## isolated slab with 6 metal-atom layers built from bulk P21/c Hf0.5Zr0.5O2 in the (001) orientation, Hf and Zr in alternate planes, 2×1 cell, bare, doped with 1 La for Hf and 1 interstitial H per 53 Å² cell, dopants in the outermost cation layer at the face with the lower vacuum level before doping
PBEsol on r2SCAN+rVV10 geometries results
remark: the same calculation in r2SCAN+rVV10 missed its lab check
La segregation energy with respect to the middle of the slab (negative values favour segregation): -2.530 eV per La